First-principles data

According to PET-OMAD-S (machine-learned potential), Sr7CaSb2As2 in Immm (close pair) has an energy of the pair relative to the two isolated defects of -0.014 eV. According to HSE, Mn_Fe (site 2 of 2) in 6H-BaFeO₃ in P6₃/mmc (1-in-6 replacement) (remark: doubtful: it includes the strain energy of another functional's geometry) has a substitutional energy of -2.0 eV.